Simulation summary

formula & symmetry & case & functional & result \\
\hline
AuV & P4/mmm & - & DFT (PBE) & net moment 0.00 μB/atom \\
F$_4$OS & C2/c & - & r2SCAN+rVV10 & bulk modulus 33 GPa \\
Ba$_4$FeO$_5$ & Pmmm & double counting: following, kelvin: 600 & PBEsol+DMFT at 600 K, paramagnetic & paramagnet's gap by DMFT 0.9 eV; paramagnet's largest lasting local moment along one axis by DMFT 3.8 μB; largest instantaneous local moment along one axis by DMFT 3.86 μB \\
Ni$_2$NpSi$_2$ & I4/mmm & - & DFT (PBE) & density 9.11 g/cm³; energy above competing phases -55 meV/atom; cohesive energy 5.33 eV/atom; states at Fermi level 1.33 per eV per atom \\
I$_6$MnRu & P312 & - & r2SCAN+U+rVV10 & net moment 0.38 μB/atom \\
I$_2$InK & P4/mmm & - & HSE06 hybrid DFT & calculated least direct gap 2.08 eV \\
Sc2Ir3Si2 & Pbam & - & r2SCAN meta-GGA & volume 15.7 Å³/atom \\
CaRh$_2$Y & P4/mmm & - & r2SCAN meta-GGA & energy of formation -0.63 eV/atom \\